Simulation summary

formula & case & functional & remark & harmonic wavenumber [1/cm] \\
\hline
α-cristobalite SiO2(101) with 4.9 single silanols per nm² & band of the O-H stretch of OH bonded to Hf (the highest in wavenumber of 3 such; one mode per cell) at the reacting site before the step Hf-O-H* + HfCl4 → Hf-O-HfCl3* + HCl (earlier: HfCl4 binds at O-H and loses Cl as HCl, then H2O replaces the grafted group's Cl with OH, releasing HCl (three times)), 1.6 nm² cell & rev-vdW-DF2 & such values missed their lab check in r2SCAN+rVV10 & 3804 \\